First-principles data

Q: What does DFT (PBEsol) give for Y3RuNi2 [P4/mmm]?
A: The lowest zone-center optical phonon frequency (negative if imaginary) is 66.51 1/cm.